DFT results

1. triclinic PtSi<sub>3</sub>P<sub>2</sub> in P1, #1: r²SCAN κ<sub>lat</sub> along the a axis at 300 K from the phonon Boltzmann equation in r2SCAN 27.34 W m-1 K-1, κ<sub>lat</sub>,b (300 K, BTE, r2SCAN) 29.86 W m-1 K-1, r2SCAN BTE lattice thermal conductivity along c at 300 K 27.61 W m-1 K-1, phonon mean free path at which the normalized cumulative κ<sub>L</sub> reaches 0.5 (BTE with r2SCAN, T = 300 K) 399.8 nm, isotopically pure average lattice thermal conductivity at 300 K (r2SCAN, BTE) 28.58 W m-1 K-1, four-phonon (4ph) share of scattering among the phonons responsible for heat transport at 300 K from the Peierls–Boltzmann equation in r2SCAN 2.2 %
2. CdRh2O4 in Fd-3m: r²SCAN κ<sub>lat</sub> along the a axis at 300 K from the phonon Boltzmann equation in r2SCAN 25.03 W m-1 K-1, κ<sub>lat</sub>,b (300 K, BTE, r2SCAN) 25.03 W m-1 K-1, r2SCAN BTE lattice thermal conductivity along c at 300 K 25.03 W m-1 K-1, phonon mean free path at which the normalized cumulative κ<sub>L</sub> reaches 0.5 (BTE with r2SCAN, T = 300 K) 117.0 nm, isotopically pure average lattice thermal conductivity at 300 K (r2SCAN, BTE) 25.46 W m-1 K-1, four-phonon (4ph) share of scattering among the phonons responsible for heat transport at 300 K from the Peierls–Boltzmann equation in r2SCAN 4.3 %
3. Sc<sub>2</sub>ZnO<sub>4</sub> spinel: r2SCAN+rVV10 κ<sub>lat</sub> along the a axis at 300 K from the phonon Boltzmann equation in r2SCAN 16.73 W m-1 K-1, κ<sub>lat</sub>,b (300 K, BTE, r2SCAN) 16.73 W m-1 K-1, r2SCAN BTE lattice thermal conductivity along c at 300 K 16.73 W m-1 K-1, phonon mean free path at which the normalized cumulative κ<sub>L</sub> reaches 0.5 (BTE with r2SCAN, T = 300 K) 99.1 nm, isotopically pure average lattice thermal conductivity at 300 K (r2SCAN, BTE) 16.92 W m-1 K-1, four-phonon (4ph) share of scattering among the phonons responsible for heat transport at 300 K from the Peierls–Boltzmann equation in r2SCAN 5.0 %
4. Li2ZnSiS4 in I-4: r2SCAN+rVV10 κ<sub>lat</sub> along the a axis at 300 K from the phonon Boltzmann equation in r2SCAN 8.84 W m-1 K-1, κ<sub>lat</sub>,b (300 K, BTE, r2SCAN) 8.84 W m-1 K-1, r2SCAN BTE lattice thermal conductivity along c at 300 K 10.94 W m-1 K-1, phonon mean free path at which the normalized cumulative κ<sub>L</sub> reaches 0.5 (BTE with r2SCAN, T = 300 K) 109.9 nm, isotopically pure average lattice thermal conductivity at 300 K (r2SCAN, BTE) 9.83 W m-1 K-1, four-phonon (4ph) share of scattering among the phonons responsible for heat transport at 300 K from the Peierls–Boltzmann equation in r2SCAN 9.3 %
5. monoclinic BeSiBiP in Cc, #9: r²SCAN κ<sub>lat</sub> along the a axis at 300 K from the phonon Boltzmann equation in r2SCAN 34.48 W m-1 K-1, κ<sub>lat</sub>,b (300 K, BTE, r2SCAN) 33.00 W m-1 K-1, r2SCAN BTE lattice thermal conductivity along c at 300 K 33.32 W m-1 K-1, phonon mean free path at which the normalized cumulative κ<sub>L</sub> reaches 0.5 (BTE with r2SCAN, T = 300 K) 743.6 nm, isotopically pure average lattice thermal conductivity at 300 K (r2SCAN, BTE) 33.90 W m-1 K-1, four-phonon (4ph) share of scattering among the phonons responsible for heat transport at 300 K from the Peierls–Boltzmann equation in r2SCAN 6.7 %
6. monoclinic ThK<sub>2</sub>S<sub>3</sub> in C2/m, #12: r2SCAN+rVV10 κ<sub>lat</sub> along the a axis at 300 K from the phonon Boltzmann equation in r2SCAN 2.67 W m-1 K-1, κ<sub>lat</sub>,b (300 K, BTE, r2SCAN) 2.14 W m-1 K-1, r2SCAN BTE lattice thermal conductivity along c at 300 K 1.68 W m-1 K-1, phonon mean free path at which the normalized cumulative κ<sub>L</sub> reaches 0.5 (BTE with r2SCAN, T = 300 K) 27.4 nm, isotopically pure average lattice thermal conductivity at 300 K (r2SCAN, BTE) 2.12 W m-1 K-1, four-phonon (4ph) share of scattering among the phonons responsible for heat transport at 300 K from the Peierls–Boltzmann equation in r2SCAN 9.0 %
7. Ba2Fe2OS2F2 in I4/mmm: r²SCAN (remark: without scattering by spins) κ<sub>lat</sub> along the a axis at 300 K from the phonon Boltzmann equation in r2SCAN 3.88 W m-1 K-1, κ<sub>lat</sub>,b (300 K, BTE, r2SCAN) 3.88 W m-1 K-1, r2SCAN BTE lattice thermal conductivity along c at 300 K 2.01 W m-1 K-1, isotopically pure average lattice thermal conductivity at 300 K (r2SCAN, BTE) 3.27 W m-1 K-1, κ<sub>L</sub> along the highest-κ direction at 300 K (r2SCAN, BTE) 3.88 W m-1 K-1
8. tetragonal GaZn<sub>2</sub>CuTe<sub>4</sub> in I-42m, #121: r²SCAN κ<sub>lat</sub> along the a axis at 300 K from the phonon Boltzmann equation in r2SCAN 12.27 W m-1 K-1, κ<sub>lat</sub>,b (300 K, BTE, r2SCAN) 12.27 W m-1 K-1, r2SCAN BTE lattice thermal conductivity along c at 300 K 12.13 W m-1 K-1, phonon mean free path at which the normalized cumulative κ<sub>L</sub> reaches 0.5 (BTE with r2SCAN, T = 300 K) 183.9 nm, isotopically pure average lattice thermal conductivity at 300 K (r2SCAN, BTE) 12.53 W m-1 K-1, four-phonon (4ph) share of scattering among the phonons responsible for heat transport at 300 K from the Peierls–Boltzmann equation in r2SCAN 15.0 %
9. wolframite-type ScNbO4 in P2/c: r²SCAN κ<sub>lat</sub> along the a axis at 300 K from the phonon Boltzmann equation in r2SCAN 8.80 W m-1 K-1, κ<sub>lat</sub>,b (300 K, BTE, r2SCAN) 5.71 W m-1 K-1, r2SCAN BTE lattice thermal conductivity along c at 300 K 10.48 W m-1 K-1, phonon mean free path at which the normalized cumulative κ<sub>L</sub> reaches 0.5 (BTE with r2SCAN, T = 300 K) 22.7 nm, isotopically pure average lattice thermal conductivity at 300 K (r2SCAN, BTE) 8.34 W m-1 K-1, four-phonon (4ph) share of scattering among the phonons responsible for heat transport at 300 K from the Peierls–Boltzmann equation in r2SCAN 3.8 %
10. margarosanite (PbCa<sub>2</sub>Si<sub>3</sub>O<sub>9</sub>): r²SCAN κ<sub>lat</sub> along the a axis at 300 K from the phonon Boltzmann equation in r2SCAN 1.90 W m-1 K-1, κ<sub>lat</sub>,b (300 K, BTE, r2SCAN) 1.90 W m-1 K-1, r2SCAN BTE lattice thermal conductivity along c at 300 K 1.56 W m-1 K-1, phonon mean free path at which the normalized cumulative κ<sub>L</sub> reaches 0.5 (BTE with r2SCAN, T = 300 K) 20.0 nm, isotopically pure average lattice thermal conductivity at 300 K (r2SCAN, BTE) 1.86 W m-1 K-1, four-phonon (4ph) share of scattering among the phonons responsible for heat transport at 300 K from the Peierls–Boltzmann equation in r2SCAN 9.5 %
11. tetragonal Al<sub>2</sub>CTe in I-42d, #122: r²SCAN κ<sub>lat</sub> along the a axis at 300 K from the phonon Boltzmann equation in r2SCAN 19.50 W m-1 K-1, κ<sub>lat</sub>,b (300 K, BTE, r2SCAN) 19.50 W m-1 K-1, r2SCAN BTE lattice thermal conductivity along c at 300 K 22.65 W m-1 K-1, phonon mean free path at which the normalized cumulative κ<sub>L</sub> reaches 0.5 (BTE with r2SCAN, T = 300 K) 187.6 nm, isotopically pure average lattice thermal conductivity at 300 K (r2SCAN, BTE) 21.83 W m-1 K-1, four-phonon (4ph) share of scattering among the phonons responsible for heat transport at 300 K from the Peierls–Boltzmann equation in r2SCAN 3.4 %
12. monoclinic BiLiSi<sub>2</sub>O<sub>6</sub> in C2/c, #15: r²SCAN κ<sub>lat</sub> along the a axis at 300 K from the phonon Boltzmann equation in r2SCAN 2.02 W m-1 K-1, κ<sub>lat</sub>,b (300 K, BTE, r2SCAN) 1.52 W m-1 K-1, r2SCAN BTE lattice thermal conductivity along c at 300 K 3.33 W m-1 K-1, phonon mean free path at which the normalized cumulative κ<sub>L</sub> reaches 0.5 (BTE with r2SCAN, T = 300 K) 4.7 nm, isotopically pure average lattice thermal conductivity at 300 K (r2SCAN, BTE) 2.29 W m-1 K-1, four-phonon (4ph) share of scattering among the phonons responsible for heat transport at 300 K from the Peierls–Boltzmann equation in r2SCAN 20.8 %